Within r²SCAN, CdAl4As4S (space group R3m) is found to have a mass per unit volume of 3.94 g/cm3, an energy above the convex hull of competing phases of -11 meV atom⁻¹ and an atomisation energy per atom of 3.66 eV atom⁻¹.
cubic TiGaCu3Se4 (space group P-43m) was studied in HSE, where its magnetic moment equals 0.00 μB/atom.
Within r²SCAN, the (100) surface of GeSi4C5 (space group I-4) is found to have a surface energy γ of 3.31 J/m2.
Within r²SCAN, a (111)-oriented surface of cubic In6LaCa (space group Fm-3m) is found to have a surface energy γ of 0.66 J/m2.
A (2-1-13)-oriented surface of rhombohedral ReTi4Zr4 (space group R3) was studied in r²SCAN, where its surface energy γ equals 1.87 J/m2.
Within rev-vdW-DF2, orthorhombic Na2N (space group Immm) is found to have a mass per unit volume of 1.33 g/cm3, an energy above the convex hull of competing phases of 78 meV atom⁻¹ and a DOS at E_F of 0.48 per eV per atom.
Within r²SCAN, cubic NbBaO3 (space group P23) is found to have a middle principal plasma frequency normalised by the highest of 1, a solar absorptance α_s (flat surface) of 78 %, a visible light transmittance of a film 10 nm thick of 86 %, a plasmonic quality factor −ε_1/ε_2 at 633 nm of 0.00, a reflectivity R(λ = 633 nm) of 12 % and a polarization-dependent reflectance difference (633 nm) of 0 points.
Within r²SCAN, a (201)-oriented surface of monoclinic ScNi8Ca3O16 (space group Pm) is found to have a surface energy γ of 1.65 J/m2.
Within AMSET without the carriers' screening of phonons (r2SCAN's bands fitted to HSE06's, with spin-orbit coupling), sulvanite NbCu3Te4 (temperature: 600, bands: hse06, carriers: electrons, doping: 19) is found to have a POP share of the total electron scattering rate at 600 K (pure crystal) of 78 %, an electron POP scattering rate at 600 K (undoped crystal) of 23.7 per ps, an n-type electrical conductivity from AMSET at a carrier density of 10¹⁹ cm⁻³ and T = 600 K of 45 S/cm and an AMSET-predicted Seebeck coefficient α at 600 K for 10¹⁹ cm⁻³ electron doping of -504 μV/K.
Cu2Al3 (space group P63/mmc) was studied in r²SCAN, where its mass per unit volume equals 4.45 g/cm3, its energy above the convex hull of competing phases equals 121 meV atom⁻¹, its atomisation energy per atom equals 3.81 eV atom⁻¹ and its DOS at E_F equals 0.35 per eV per atom.
Within GGA-PBEsol, a (101)-oriented surface of tetragonal TaTiO4 (space group I-4m2) is found to have a surface energy γ of 0.91 J/m2.
Within r2SCAN+rVV10, the (110) surface of AcMgSb2 (space group Pbcm) is found to have a surface energy γ of 0.75 J/m2.
Li2BC9 (space group Amm2) was studied in r²SCAN, where its compression modulus equals 155 GPa.
Within Boltzmann equation in r2SCAN+rVV10, CsDy3Se5 (space group Pnma) (temperature: 300) is found to have a mean relative phonon linewidth at room temperature (dispersion-corrected r2SCAN) of 2.0 % and a proportion of κ_lat due to interband phonon tunnelling at room temperature (r2SCAN with vdW interactions) of 13 %.
Within r²SCAN, PbAl2Te4 (space group Pccn) is found to have a mass per unit volume of 5.34 g/cm3, an energy above the convex hull of competing phases of 13 meV atom⁻¹ and an atomisation energy per atom of 3.26 eV atom⁻¹.
Within r²SCAN, orthorhombic MnYC2 (space group Cmcm) is found to have a rigidity modulus of 118 GPa and an elastic modulus of 289 GPa.
monoclinic Cu3Ge18O32 (space group Cm) (wavelength: 555, thickness: 200) was studied in r²SCAN, where its minimum ħω_p over polarizations equals 0.52 eV, its middle principal plasma frequency normalised by the highest equals 0.69, its reflectivity R(λ = 555 nm) equals 14 %, its plasmonic quality factor −ε_1/ε_2 at 555 nm equals 0.00, its lightness index L* equals 45 and its CIELAB a* equals 6.
rhombohedral InCsGe2Br6 (space group R3) was studied in r2SCAN+rVV10, where its mass per unit volume equals 4.23 g/cm3, its energy above the convex hull of competing phases equals 100 meV atom⁻¹ and its atomisation energy per atom equals 2.95 eV atom⁻¹.
Within r²SCAN, a (01-12)-oriented surface of rhombohedral Sc3AsSe2 (space group R-3m) is found to have a surface energy γ of 0.84 J/m2.
cubic CuPd2Ti3O (space group Fd-3m) was studied in r²SCAN, where its rigidity modulus equals 70 GPa and its elastic modulus equals 187 GPa.
Within a calculation of effective masses (r2SCAN on HSE06's structure, without spin-orbit coupling), pyrochlore lutetium stannate is found to have an energy separation between the highest and second-highest valence bands at the VBM k-point of 0.00 eV.
Th3P4-type Th3As4 (carriers: electrons) was studied in full matrix elements in PBEsol, on HSE06's bands, where its mobility of electrons from a full-matrix-element calculation equals 570 cm²/Vs.
Within r²SCAN, orthorhombic NbMg2O2F3 (space group Pmn21) is found to have a V/N of 11.6 A^3/atom.
tetragonal MgNa2SiS4 (space group I-42m) was studied in r2SCAN+rVV10, where its rigidity modulus equals 17 GPa and its elastic modulus equals 44 GPa.
Within HSE, orthorhombic ZnSb (space group Pbca) is found to have a calculated band gap E_g of 0.62 eV. When ZnSb (Pbca) is measured, the band gap is 0.56 eV (298 K, from conductivity slope or optical absorption edge, not stated which).
Within r2SCAN+U, trigonal VRh11O18 (space group P-3) is found to have a compression modulus of 249 GPa.
Within r²SCAN, a (100)-oriented surface of orthorhombic ordered PtHg0.25Zn0.75 (space group Pmmm) is found to have a vacuum work function of 4.42 eV.
Within Meep, on r2SCAN, monoclinic V2FeS4 (space group C2/m) is found to have a polarization extinction ratio (PER) of the wire grid at 365 nm of 24.7 dB and an optical transmission through the wire-grid polarizer (WGP) at 365 nm of 67 %.
Li4CuZnSi2 (space group I-42d) was studied in r²SCAN, where its polarization-dependent reflectance difference (633 nm) equals 0 points, its ⟨ε_2^inter⟩ (λ = 800–2500 nm) equals 9.3, its average C_abs/V of a small sphere in water (λ = 700–1350 nm) equals 22.4 μm² per μm³ and its average C_abs/V of a small sphere in water (λ = 400–700 nm) equals 4.3 μm² per μm³.
Within Boltzmann equation in PET-MAD, on a structure that the potential relaxed and DFT didn't, hexagonal Mo4Nb3Sr3S14F3 (space group P-6) (temperature: 300) is found to have a mean lattice thermal conductivity κ_L at room temperature (BTE, machine learning potential) of 2.83 W m-1 K-1, a MLIP-BTE lattice thermal conductivity κ_L in the best-conducting direction at room temperature of 4.02 W m-1 K-1, a min. principal κ_L (300 K, BTE, MLIP) of 0.46 W m-1 K-1, a lattice thermal conductivity anisotropy ratio κ_max/κ_min at room temperature (BTE, machine-learned potential) of 8.66, a Tr(κ_L)/3 of the isotope-pure crystal at room temperature from the phonon Boltzmann equation with an ML interatomic potential of 3.12 W m-1 K-1 and an average phonon broadening relative to mode frequency at room temperature from the BTE with a machine-learning force field of 1.53 %.
Within r²SCAN, trigonal ZrCaSiF2 (space group P3m1) is found to have a calculated band gap E_g of 0.81 eV.
orthorhombic Cu3NiMnGd (space group Amm2) was studied in r²SCAN, where its largest atomic magnetic moment equals 7.21 μ_B, its saturation magnetisation μ_0M_s equals 0.47 T, its unsigned degree of spin polarisation at E_F equals 11 % and its energetic preference for ferromagnetism over the lowest-lying alternative ordering equals -116 meV per magnetic atom.